Computed values

polar orthorhombic hafnium oxide (Pca2<sub>1</sub>), nitrogen–scandium complex (N<sub>O</sub>–Sc<sub>Hf</sub>), charge +3, spin 1/2, on the O site with 3 Hf at a mean 2.10 Å, about C1 symmetry, nucleus: O with 4 Hf at 2.12 to 2.28 Å, 2.51 Å from the atom with the most spin | r2SCAN on HSE06 geometries (remark: the electron may be partly the host's own; in a test radical the isotropic part was over 25% off the all-electron value) | ¹⁷O A<sub>iso</sub>: -5.80 MHz | A<sub>dip</sub>(¹⁷O) (A∥ = A<sub>iso</sub> + 2A_dip): -3.65 MHz